{"formula": "hawleyite (cadmium sulfide)", "observed": "band gap 2.4 eV (zincblende, 300 K, direct)", "xc": "r²SCAN", "calculated minimum direct band gap [eV]": 1.51}
{"formula": "LiMoF4", "sg": "P2/c", "xc": "r2SCAN+U", "net magnetization [μB per atom]": 0.00}
{"formula": "triclinic KFePO4", "sg": "P-1", "xc": "r2SCAN+U", "volume [A^3/atom]": 14.1}
{"formula": "tetragonal NaPb3", "sg": "I4/mmm", "xc": "r²SCAN", "net magnetization [μB per atom]": 0.00}
{"formula": "tetragonal BaSrS2", "sg": "P4/mmm", "xc": "r2SCANh", "volume [A^3/atom]": 30.5}
{"formula": "ScPd2B", "sg": "P6222", "xc": "r²SCAN", "net magnetization [μB per atom]": 0.00}
{"formula": "PdBrCl", "sg": "Pc", "xc": "r2SCAN+rVV10", "exfoliation energy (E_exf) [meV/Å²]": 18.1}
{"formula": "monoclinic Tl2HfCl6 (thallium hafnium chloride)", "sg": "P2_1/c", "xc": "HSE06", "calculated minimum direct band gap [eV]": 4.94}
{"formula": "hexagonal EuNi4B", "sg": "P6/mmm", "xc": "r²SCAN", "ρ_calc [g/cc]": 8.79, "formation energy with respect to competing phases [meV atom⁻¹]": -12, "atomisation energy per atom [eV atom⁻¹]": 4.79, "N(EF) [per eV per atom]": 0.97}
{"formula": "C14 Laves phase ThMn2", "sg": "P63/mmc", "xc": "r²SCAN", "volume [A^3/atom]": 20.4}
{"formula": "tetragonal KMoF4", "sg": "P4/mmm", "xc": "r2SCAN+U", "ΔEf [eV atom⁻¹]": -2.83}
{"formula": "W3Os4B3", "sg": "P63mc", "xc": "r²SCAN", "K0 [GPa]": 366}
{"formula": "monoclinic Cu2(CO3)Br2", "sg": "C2", "xc": "r2SCAN+rVV10", "volume [A^3/atom]": 15.6}
{"formula": "wurtzite-derived beryllium silicon nitride", "xc": "HSE06", "calculated band gap [eV]": 6.49}
{"formula": "rhombohedral U2AsP", "sg": "R-3m", "xc": "r²SCAN", "volume [A^3/atom]": 24.2}
{"formula": "trigonal RbAgTiF6", "sg": "P312", "xc": "HSE06", "calculated band gap [eV]": 4.66}
{"formula": "RbLi3BeO3", "sg": "Cmcm", "xc": "PBE", "ΔEf [eV atom⁻¹]": -1.93}
{"formula": "hexagonal DyPtSi", "sg": "P6_3/mmc", "xc": "PBE", "remark": "4f moments left out", "net magnetization [μB per atom]": 0.00}
{"formula": "hexagonal LaB2N3", "sg": "P-62m", "xc": "r²SCAN", "net magnetization [μB per atom]": 0.00}
{"formula": "hexagonal U2Nb", "sg": "P6/mmm", "xc": "r²SCAN", "K0 [GPa]": 152}
{"formula": "Mg2BeF6", "sg": "P21", "xc": "PBE", "net magnetization [μB per atom]": 0.00}
{"formula": "trigonal Ca5Se4I2", "sg": "P-3m1", "xc": "HSE06", "calculated minimum direct band gap [eV]": 4.03}
{"formula": "orthorhombic Cs3AuPb2Ge2", "sg": "Pmmn", "xc": "r2SCAN+rVV10", "ΔEf [eV atom⁻¹]": -0.32}
{"formula": "rhombohedral Cs3Ag3Bi2", "sg": "R-3m", "xc": "r2SCAN with spin-orbit coupling", "r2SCAN spin splitting at the valence band maximum [meV]": 0.000, "αR (VBM, r2SCAN) [eV Å]": 0.00, "r²SCAN spin-splitting energy ΔE at the CBM [meV]": 0.000, "CBM Rashba splitting parameter calculated with r²SCAN [eV Å]": 0.00, "valley splitting at the valence band maximum (r2SCAN) [meV]": 0.000}